compound, space group, case, method, remark, result
amorphous-phase InGaZnO4, -, "Zn atom (bonded to 4 O; 3.58 Å from the defect) at an O vacancy holding one H (charge -1; as H on metal; the missing O was bonded to 2 Ga and 1 Zn; nearest metals Ga at 1.6 Å, Zn at 1.6 Å, Ga at 1.9 Å, Zn at 3.6 Å and Ga at 3.8 Å)", HSE06 on r²SCAN geometries, "such values missed their lab check; a learned potential made the glass; metals trap two of the electrons, and in HSE06 such forms are almost never as stable as charge +1; includes a lasting rearrangement of the glass", ⁶⁷Zn quadrupolar coupling constant C_Q 27.9 MHz
amorphous ternary oxide containing gallium and zinc in a mole ratio of 2 to 1, -, "O atom (bonded to 2 Ga and 1 Zn; 3.21 Å from the defect) at an O vacancy (charge 0; the missing O was bonded to 3 Ga; nearest metals Ga at 1.4 Å, Ga at 1.6 Å, Ga at 2.3 Å, Ga at 3.4 Å and Zn at 3.4 Å)", LAK on r²SCAN geometries, such values missed their lab check; a learned potential made the glass, nuclear quadrupole coupling constant C_Q of ¹⁷O 5.29 MHz
Al vacancy on Al-terminated D023 Al3Zr(103), -, "lowest-energy termination, no surface reconstruction", DFT-PBEsol, not checked against measurements; this ideal face wouldn't be stable in equilibrium, "effective formation energy, measured from the perfectly stoichiometric bulk crystal at 300 °C -0.13 eV"
"(Al, Ta) co-doped rutile TiO2 with 1 Al and 1 Ta on Ti sites in 8 formula units", -, "single-domain epitaxial (110) film at 0 K, biaxial strain of 0%, fixed cell, most stable of the arrangements tested, Cm phase, ideal rutile frame with a ≤ b", DFT-PBEsol, "the same calculation in r2SCAN+rVV10 missed its lab check; for one orientation of the dopants; the cell is polar, so this may be a frozen ferroelectric's response; undoped rutile TiO2 comes out much too soft", smallest principal value of the zero-frequency dielectric tensor 100; intermediate principal static relative permittivity 105; largest principal static dielectric constant 151
MoCl5(g) + 5/6 (CH3)2NNH2(g) → Mo(s) + 5/3 HCN(g) + 5 HCl(g), -, -, optB88-vdW//rev-vdW-DF2, "this method missed its lab check, putting depositions too far uphill", "reaction energy without zero-point or thermal corrections 3.37 eV; thermodynamic driving force as ΔG of reaction at 200 °C, each gas at 1 bar -0.47 eV; thermodynamic driving force as ΔG of reaction at 300 °C, each gas at 1 bar -1.14 eV; thermodynamic driving force as ΔG of reaction at 400 °C, each gas at 1 bar -1.81 eV"
elementary step c-[SiSiSi]* → SiSiSi* on Ru(10-15), -, -, harmonic transition-state theory on r²SCAN+rVV10//rev-vdW-DF2, the same calculation in rev-vdW-DF2 missed its lab check on barriers; an adsorbate's atoms are at most weakly bonded to each other, log10 of the rate constant of the forward reaction in s⁻¹ at 200 °C 1.7; log10 of the rate constant of the forward reaction in s⁻¹ at 300 °C 3.7; log10 of the rate constant of the forward reaction in s⁻¹ at 400 °C 5.0; log10 of the reverse rate coefficient in s⁻¹ at 300 °C -4.9
gaseous Ir(CO)(PMe3), -, name: carbonyl(trimethylphosphine)iridium, r²SCAN-D4//ωB97X-D3(BJ), not checked against measurements, vertical ionisation energy (VIE) 7.23 eV; vertical detachment energy of the anion 1.71 eV
the gas-phase dissociative electron attachment e⁻ + ScCl2(NEtMe) → ScCl(NEtMe)⁻ (rearranged) + Cl, -, -, r²SCAN-D4//ωB97X-D3(BJ), not checked against measurements, thermodynamic threshold energy at 0 K 4.53 eV
graphite(0001), -, "one impact of a neutral 36 eV Ar atom, incident along the normal, aimed at a point 0.1 Å from the highest C atom, on a line that passes 0.10 Å from C at the top and 1.36 Å from C at the top, slab at 0 K, depths below the host's highest atom, negative above it", r²SCAN molecular dynamics, "one trajectory, not a mean", projectile kinetic energy Ek at time 1 fs 36.03 eV; projectile kinetic energy Ek at time 5.9 fs 35.79 eV; projectile kinetic energy Ek at time 10.9 fs 33.66 eV; projectile kinetic energy Ek at time 16.2 fs 24.30 eV; projectile kinetic energy Ek at time 21.7 fs 10.11 eV; projectile kinetic energy Ek at time 24.6 fs 4.92 eV
amorphous In-Zn oxide (In:Zn = 5:1), -, "In atom (neighbours O at 2.14, 2.17, 2.30 and 2.33 Å; nearest metal Zn at 2.86 Å; 2.98 Å from the defect) with the most spin in its sphere at an O vacancy (charge +1; the missing O was bonded to 3 In; nearest metals In at 2.3 Å, In at 2.4 Å, In at 2.8 Å, In at 3.0 Å and In at 3.2 Å)", HSE06 on r²SCAN geometries, a learned potential made the glass; it may ionize in a larger cell; this form is never the stable one in HSE06, atomic s spin population ρs in the PAW sphere 0.157 electrons; p-orbital spin population in the atom's PAW sphere 0.057 electrons; d-orbital spin population in the atom's PAW sphere 0.005 electrons
elementary step SiH3I* → SiH2I* + H* on the Ni-terminated (100) surface of δ-Ni2Si (axes b < a < c), -, -, r²SCAN+rVV10//rev-vdW-DF2, not checked against measurements; a pose with a barely broken bond is lower, "surface reaction energy ΔE, each adsorbate in its own cell -0.39 eV"
NbSi2(10-12) slab with one Br atom substituted at the Nb site 0.7 Å below its Si-terminated surface, -, bromine relaxes away from the ideal site, rev-vdW-DF2, this method missed its lab check on pure metals; a host atom moved far off its site; reference state: a host atom moved far off its site, "seg. energy (ref. like site at depth 4.1 Å, negative favors this site) -4.79 eV"
OH⁺ + AsH2 + 2e⁻ fragmentation channel of gas-phase AsH2(OH) under electron impact, -, -, CCSD(T)//ωB97X-D3(BJ), not checked against measurements, thermodynamic threshold energy at 0 K 16.19 eV
vapor-phase ligand metathesis of Ga(CH3)3 with Si2H6 giving GaH(CH3)2 and CH3SiH2SiH3, -, -, ωB97X-D3(BJ), -, molar reaction entropy ΔrS at T = 298 K and p = 1 bar 13.3 J/(mol K); zero-point energy correction to the reaction enthalpy 1.3 kJ mol⁻¹
antipolar orthorhombic (Pbca) Hf0.5Zr0.5O2 with Ca on 3.12% of the cation sites and compensating vacancies on 1.56% of the O sites, -, "clamped to the polar phase's (111) plane at -1% biaxial strain, in its own lowest orientation, one quasi-random Zr16Hf15CaO63 cell", HSE06 on r²SCAN+rVV10 geometries, not checked against measurements, theoretical electronic band gap (counting any defect levels) 5.44 eV
Al2Cu, "I4/mcm, #140", chlorine displaced off-center from the aluminum lattice site, PBEsol + defect scattering theory, not checked against measurements, direction-averaged residual resistivity per atomic percent in the dilute limit 13.4 μΩ cm per at.%